Computed values

| Formula | Symmetry | System | Theory | Result |
|---|---|---|---|---|
| RbNiRe2O8 | P-3 | - | PBE+U | lattice parameter along the a axis 5.582 Å; lattice constant c 8.004 Å |
| Ni₂SeO | P4/mmm | - | DFT-PBEsol | lattice parameter along the a axis 3.265 Å; lattice constant c 4.542 Å; calculated density 7.285 g/cm3; average distance from each atom to its closest neighbor 2.271 Å; min. Se–1NN distance 2.271 Å; d_max from Se to its first coordination shell 2.308 Å |
| AgFe4V3O12 | C2/m | - | PBE+U | lattice parameter along the a axis 10.26 Å; b lattice parameter 7.703 Å; lattice constant c 7.456 Å; β angle of the conventional unit cell 133.2 ° |
| KLiH2O2 | Pm | -1% biaxial strain in the (100) plane | DFT-PBE | lattice parameter along the a axis 4.272 Å; b lattice parameter 3.573 Å; lattice constant c 5.481 Å; calculated density 1.670 g/cm3; average distance from each atom to its closest neighbor 1.406 Å; min. H–1NN distance 0.969 Å |
| GeC₃O₈ | C2 | - | DFT-r2SCAN | lattice parameter along the a axis 5.920 Å; b lattice parameter 5.906 Å; lattice constant c 6.081 Å; calculated density 3.697 g/cm3; average distance from each atom to its closest neighbor 1.405 Å; β angle of the conventional unit cell 90.08 ° |
| Y₂ScAsN₄ | Pmm2 | at 4 GPa | DFT-PBE | lattice parameter along the a axis 3.897 Å; b lattice parameter 4.723 Å; lattice constant c 6.588 Å; calculated density 4.844 g/cm3; average distance from each atom to its closest neighbor 2.186 Å; min. N–1NN distance 2.146 Å |
| YGe2SbTe5 | P3m1 | +0.75% biaxial strain in the (0001) plane | rev-vdW-DF2 | lattice parameter along the a axis 4.308 Å; lattice constant c 17.12 Å; calculated density 6.000 g/cm3; average distance from each atom to its closest neighbor 2.988 Å; min. Sb–1NN distance 2.996 Å; d_max from Sb to its first coordination shell 3.273 Å |
| SmPtSi₃ | I4mm | - | DFT-PBE | lattice parameter along the a axis 4.305 Å; lattice constant c 9.733 Å; calculated density 7.913 g/cm3; average distance from each atom to its closest neighbor 2.560 Å; min. Sm–1NN distance 3.150 Å; d_max from Sm to its first coordination shell 3.405 Å |